DFT results

When the MgO (11-20) surface [P6_3mc, no. 186] (thickness t = 6.5 Å) is calculated with DFT-HSE06, the calculated smallest direct gap is 4.524 eV. As measured, bulk MgO (magnesia, Fm-3m) has a band gap of 7.8 eV.

When the V_Ti^{×} defect (site 3 of 4) in Ti7CN6 [C2/m, no. 12] (42-site supercell, all Δμ = 0 relative to the elemental phases) is calculated with r2SCAN+rVV10, the defect formation energy is 3.27 eV.

When the V_Na^{×} defect in Rb2NaAsF6 [Fm-3m, no. 225] (40-site supercell, all Δμ = 0 relative to the elemental phases) is calculated with DFT-PBEsol, the defect formation energy is 4.06 eV.

When CsMgZn3As3 [Pmm2] is calculated with DFT-PBEsol (remark: doubtful: the gap is so narrow that the bands may be inverted), the hole effective mass mh* harmonically averaged over directions is 0.244 m_e.

When the Rh_Co defect (8-fold site) in Co3Cu2Al8 [Cmmm, no. 65] (site fraction 1/6) is calculated with DFT-r2SCAN, the mean density of states in a window of roughly ±0.4 eV centred on EF is 0.334 states/eV per atom.

We ran DFT-HSE06 on the Ti2GaGe3 (110) surface [Amm2, no. 38] (thickness t = 7.7 Å) and found that its mean density of states in a window of roughly ±0.2 eV centred on EF is 0.355 states/eV per atom.

When the Pt_Au defect (next to 11 Au and 1 Ti) in TiAu8 [I4/mmm, no. 139] (site fraction 1/24) is calculated with TM (remark: doubtful: it includes the strain energy of another functional's geometry), the energy of substitution is -0.18 eV.

We ran DFT-r2SCAN on the (101) surface of HfTaAg [P4/nmm] (12.8 Å film) and found that its calculated energy gap is 0.00 eV.